Simulation summary

Q: What does rev-vdW-DF2 give for the band of the C-C stretch of CH bonded to two C and Hf (mixed with the bend of CH bonded to two C and Hf; the 2nd highest in wavenumber of 3 such; 6 modes per cell) at the reacting site after the step O-H* + Hf(MeCp)2Me(OMe) → O-Hf(MeCp)2Me* + MeOH on hydroxylated (101) face of α-cristobalite SiO2 with 4.9 OH nm⁻² present as single silanols (cell area 1.6 nm²) (remark: not checked against measurements; the product may have lower forms)?
A: The infrared band strength per cell for out-of-plane polarisation is 1.8 km/mol.